DFT results

compound & system & functional & remark & result \\
\hline
O vacancy with one H inside, in amorphous InSiO (cation ratio In:Si = 14:1) & E$_F$ − E$_{CBM}$ = 0, vs. ½O$_2$ and ½H$_2$ & HSE06 (relaxed in HSE06) & a learned potential made the glass; not checked against measurements & σ of the defect formation energy E^f over all sampled sites for q = +1 0.50 eV \\
O-site vacancy in amorphous quaternary In–Ga–Sn–O, In:Ga:Sn = 4:1:1 & Fermi level at the conduction band edge, relative to ½O$_2$ & HSE06 & a learned potential made the glass; not checked against measurements & σ of the defect formation energy E^f over all sampled sites for q = +2 0.76 eV \\
hydrogen interstitial (H_i) in amorphous In-Si oxide with In:Si = 5:1 & Fermi level at the conduction band edge, relative to ½H$_2$ & HSE06 & a learned potential made the glass; not checked against measurements; some of its traps are shallow in r2SCAN, and may ionise in a larger cell & σ of the defect formation energy E^f over all sampled sites for q = -1 0.44 eV \\
interstitial H in amorphous In-Zn oxide (In:Zn = 1:5) & Fermi level at the conduction band minimum, against ½H2 & r2SCAN & a learned potential made the glass; not checked against measurements & std. dev. of ΔE$_f$ among defect sites (charge state -1, only hydride sites kept at -1) 0.32 eV \\
interstitial H in amorphous In-Al oxide (In:Al = 2:1) & Fermi level at the conduction band minimum, against ½H2 & HISS & a learned potential made the glass; not checked against measurements & σ of the defect formation energy E^f over all sampled sites for q = +1 0.17 eV; std. dev. of ΔE$_f$ among defect sites (charge state -1, only hydride sites kept at -1) 0.29 eV \\
substitutional Cl on the O site in amorphous In-Ga-O (In:Ga = 1:5) & E$_F$ − E$_{CBM}$ = 0, vs. ½Cl$_2$ and ½O$_2$ & r2SCAN & a learned potential made the glass; not checked against measurements; some of its traps are shallow in r2SCAN, and may ionise in a larger cell & σ of the defect formation energy E^f over all sampled sites for q = -1 0.59 eV \\
interstitial H in amorphous In-Hf oxide (In:Hf = 5:1) & Fermi level at the conduction band minimum, against ½H2 & HSE06 (relaxed in HSE06) & a learned potential made the glass; not checked against measurements; some of its traps are shallow in r2SCAN, and may ionise in a larger cell & σ of the defect formation energy E^f over all sampled sites for q = -1 0.50 eV \\
oxygen vacancy in amorphous In–Sn–O (In:Sn = 5:1) & Fermi level at the conduction band edge, relative to ½O$_2$ & HISS & a learned potential made the glass; not checked against measurements; some of its traps are shallow in r2SCAN, and may ionise in a larger cell; at some sites another trap is over 1 eV lower & σ of the defect formation energy E^f over all sampled sites for q = 0 0.82 eV \\